[PBE] BaSrO2 (P4/mmm), Cs substituting for Ba, 1 in 8: calculated widest gap near the Fermi level = 2.204 eV, calculated gap between filled and empty levels = 0.000 eV